Simulation summary

[DFT (PBE)] ScGeSbTeSe₃ (Pm) (remark: doubtful: it includes the strain energy of another functional's geometry): energy of mixing from ScGeSbTe4 and ScGeSbSe4 in the R3m structure = -21.15 meV/atom